Computed values

Formula, System, Method, Remark, "EB(Al 2p3/2) (adsorbate-free surface E_vac = 0, calibrated to one experimental line) [eV]"
F-covered AlN(0001) (3 F per 4 topmost Al), "surface Al atom (bonded to 3 N and F; 1.8 Å below the adsorbate-free surface's top heavy atom) beside intact adsorbed EtSH, adsorption density 1.00 nm⁻²", r2SCAN ΔSCF on r2SCAN+rVV10 geometries, "its lab check passed, but had no case like this; the slab has an unscreened polarization field; the slab's own field lowers the top's lines by roughly 0.55 eV against the substrate's; its calibration, in a metal, may not carry over; a bond of the surface opens", 80.89
hydroxyl-covered α-Al2O3(1-102) bearing 4.1 bridging and 4.1 terminal OH per nm², "surface Al atom (bonded to 5 O, and to N of the adsorbate; 1.6 Å below the adsorbate-free surface's top heavy atom) beside intact adsorbed aniline, adsorption density 0.82 nm⁻²", PBEsol ΔSCF on r2SCAN+rVV10 geometries, "its calibration, in a metal, may not carry over", 78.71